Computed values

* BaFSe(1 1 -1) surface in C2/m: r2SCAN specific surface energy 0.19 J m⁻²